According to r2SCAN, Mn2Ru3Ga in Cmmm has an electron occupation of the 4p subshell per gallium atom of 2.3 and an occupied Ga 4p band centre relative to EF of -3.65 eV. At the r2SCAN level, Ru2Ir in C2/m shows an electron occupation of the 4d subshell per ruthenium atom of 7.1, an occupied Ru 4d band centre relative to EF of -3.43 eV, an electron occupation of the 5d subshell per iridium atom of 7.8 and an occupied Ir 5d band centre relative to EF of -4.10 eV. At the r2SCAN level, Sc₅ZrNi₄ in P4/mmm shows an electron occupation of the 3d subshell per scandium atom of 1.9, an occupied Sc 3d band centre relative to EF of -1.97 eV, an electron occupation of the 4d subshell per zirconium atom of 3.3, an occupied Zr 4d band centre relative to EF of -1.02 eV, an electron occupation of the 3d subshell per nickel atom of 8.9 and an occupied Ni 3d band centre relative to EF of -2.10 eV. According to r2SCAN, CaH₂P₄O₁₂ in P2₁/c has an electron occupation of the 1s subshell per hydrogen atom of 0.4, a centroid of the occupied H 1s PDOS (E_VBM = 0) of -7.67 eV, an electron occupation of the 3p subshell per phosphorus atom of 1.1, a centroid of the occupied P 3p PDOS (E_VBM = 0) of -5.57 eV, an electron occupation of the 2p subshell per oxygen atom of 5.0 and a centroid of the occupied O 2p PDOS (E_VBM = 0) of -2.73 eV. According to r2SCAN, Ba₂Pt₃AgZn₄ in P4̄m2 has an electron occupation of the 3d subshell per zinc atom of 10 and an occupied Zn 3d band centre relative to EF of -7.35 eV. At the r2SCAN level, ZnCm₆Si₂S₁₄ in P3 shows an electron occupation of the 3d subshell per zinc atom of 10, a centroid of the occupied Zn 3d PDOS (E_VBM = 0) of -6.12 eV, a Cm 6d electron count per atom (filled states) of 1.8, a Cm 5f electron count per atom (filled states) of 7.1, a centroid of the occupied Cm 5f PDOS (VBM set to zero) of -2.37 eV and an electron occupation of the 3p subshell per silicon atom of 2.2. At the r2SCAN level, La3NiPt2 in Pnma shows an electron occupation of the 5d subshell per lanthanum atom of 2.1, an occupied La 5d band centre relative to EF of -2.41 eV, an electron occupation of the 4f subshell per lanthanum atom of 0.2, an occupied La 4f band centre relative to EF of -2.26 eV, an electron occupation of the 3d subshell per nickel atom of 8.9 and an occupied Ni 3d band centre relative to EF of -1.72 eV. According to r2SCAN, Zr₂PdPtSn₂ in Pm has an electron occupation of the 5s subshell per tin atom of 1.4, a centroid of the occupied Sn 5s PDOS (E_VBM = 0) of -7.57 eV, an electron occupation of the 5p subshell per tin atom of 3.1 and a centroid of the occupied Sn 5p PDOS (E_VBM = 0) of -2.50 eV. According to r2SCAN, La₂AlGe in P2₁/m has an electron occupation of the 4s subshell per germanium atom of 1.3, an occupied Ge 4s band centre relative to EF of -8.35 eV, an electron occupation of the 4p subshell per germanium atom of 2.9 and an occupied Ge 4p band centre relative to EF of -2.15 eV. According to r2SCAN, Hf₆C₂ON₃ in C2/m has an electron occupation of the 5d subshell per hafnium atom of 2.5, an occupied Hf 5d band centre relative to EF of -4.48 eV, an electron occupation of the 2p subshell per carbon atom of 3.4, an occupied C 2p band centre relative to EF of -4.27 eV, an electron occupation of the 2p subshell per oxygen atom of 4.9 and an occupied O 2p band centre relative to EF of -7.11 eV. At the r²SCAN+rVV10 level, RbI₂Br in Pnma shows an electron occupation of the 4p subshell per rubidium atom of 6.0, a centroid of the occupied Rb 4p PDOS (E_VBM = 0) of -9.74 eV, an electron occupation of the 5p subshell per iodine atom of 5.1, a centroid of the occupied I 5p PDOS (E_VBM = 0) of -1.58 eV, an electron occupation of the 4p subshell per bromine atom of 5.6 and a centroid of the occupied Br 4p PDOS (E_VBM = 0) of -1.35 eV. At the r²SCAN+rVV10 level, FrEuMnSe₃ in Cmcm shows an electron occupation of the 5d subshell per europium atom of 1.8, an electron occupation of the 4f subshell per europium atom of 6.6, an occupied Eu 4f band centre relative to EF of -0.71 eV, an electron occupation of the 3d subshell per manganese atom of 5.3, an occupied Mn 3d band centre relative to EF of -2.96 eV and an electron occupation of the 4p subshell per selenium atom of 4.8. At the r2SCAN level, Na₄Tl₃CoO₈ in R3̄m shows an electron occupation of the 2p subshell per oxygen atom of 5.0 and a centroid of the occupied O 2p PDOS (E_VBM = 0) of -2.42 eV. At the r²SCAN+rVV10 level, C4H12F2Ga2N2O8P2 in P-1 shows an electron occupation of the 4p subshell per gallium atom of 0.7, a centroid of the occupied Ga 4p PDOS (E_VBM = 0) of -4.60 eV, an electron occupation of the 2p subshell per carbon atom of 2.9, a centroid of the occupied C 2p PDOS (E_VBM = 0) of -4.77 eV, an electron occupation of the 3p subshell per phosphorus atom of 1.1 and a centroid of the occupied P 3p PDOS (E_VBM = 0) of -4.85 eV. According to r2SCAN, Sr₃AuAl₃Ge₂ in P6̄2m has an electron occupation of the 4p subshell per germanium atom of 3.6 and an occupied Ge 4p band centre relative to EF of -1.90 eV. At the r2SCAN level, NbRuPd₂ in P4/mmm shows an electron occupation of the 4d subshell per niobium atom of 4.0, an occupied Nb 4d band centre relative to EF of -3.09 eV, an electron occupation of the 4d subshell per ruthenium atom of 7.3, an occupied Ru 4d band centre relative to EF of -2.34 eV, an electron occupation of the 4d subshell per palladium atom of 9.1 and an occupied Pd 4d band centre relative to EF of -3.64 eV. At the r2SCAN level, Mg3Ga2 in P4/mbm shows an electron occupation of the 4s subshell per gallium atom of 1.6, an occupied Ga 4s band centre relative to EF of -6.26 eV, an electron occupation of the 4p subshell per gallium atom of 3.2 and an occupied Ga 4p band centre relative to EF of -2.77 eV. According to r2SCAN, Zn₃In₂O₆ in P1 has an electron occupation of the 3d subshell per zinc atom of 9.9, a centroid of the occupied Zn 3d PDOS (E_VBM = 0) of -4.33 eV, an electron occupation of the 5s subshell per indium atom of 0.6, a centroid of the occupied In 5s PDOS (E_VBM = 0) of -4.99 eV, an electron occupation of the 5p subshell per indium atom of 0.7 and a centroid of the occupied In 5p PDOS (E_VBM = 0) of -3.43 eV. According to r²SCAN+rVV10, C₁₅H₁₅ClN₄O₄ in P1̄ has an electron occupation of the 2p subshell per carbon atom of 2.7, a centroid of the occupied C 2p PDOS (E_VBM = 0) of -5.35 eV, an electron occupation of the 1s subshell per hydrogen atom of 0.7, a centroid of the occupied H 1s PDOS (E_VBM = 0) of -5.95 eV, an electron occupation of the 2p subshell per oxygen atom of 4.5 and a centroid of the occupied O 2p PDOS (E_VBM = 0) of -4.15 eV. At the r2SCAN level, MoNi₁₂Ge₃ in P4/mmm shows an electron occupation of the 4p subshell per germanium atom of 3.1 and an occupied Ge 4p band centre relative to EF of -5.13 eV. At the r²SCAN+U level, blödite-type Na₂Co(SO₄)₂·4H₂O shows an electron occupation of the 3d subshell per cobalt atom of 7.2, a centroid of the occupied Co 3d PDOS (E_VBM = 0) of -1.95 eV, an electron occupation of the 1s subshell per hydrogen atom of 0.4, a centroid of the occupied H 1s PDOS (E_VBM = 0) of -7.49 eV, an electron occupation of the 3p subshell per sulfur atom of 1.2 and a centroid of the occupied S 3p PDOS (E_VBM = 0) of -6.34 eV. According to r2SCAN, Sr₆Pd₃Au in P2₁/m has an electron occupation of the 4d subshell per palladium atom of 9.7, an occupied Pd 4d band centre relative to EF of -2.71 eV, an electron occupation of the 5d subshell per gold atom of 9.9 and an occupied Au 5d band centre relative to EF of -4.68 eV. According to r2SCAN, Sc2Zr2BiSb in I4mm has an electron occupation of the 3d subshell per scandium atom of 1.9, an occupied Sc 3d band centre relative to EF of -1.63 eV, an electron occupation of the 4d subshell per zirconium atom of 3.2, an occupied Zr 4d band centre relative to EF of -1.53 eV, an electron occupation of the 6s subshell per bismuth atom of 1.6 and an occupied Bi 6s band centre relative to EF of -11.69 eV. According to r2SCAN, Mn₅FeGe₃ in P6₃/mcm has an electron occupation of the 3d subshell per manganese atom of 5.8, an occupied Mn 3d band centre relative to EF of -2.75 eV, an electron occupation of the 3d subshell per iron atom of 6.8, an occupied Fe 3d band centre relative to EF of -2.47 eV, an electron occupation of the 4s subshell per germanium atom of 1.5 and an occupied Ge 4s band centre relative to EF of -9.72 eV.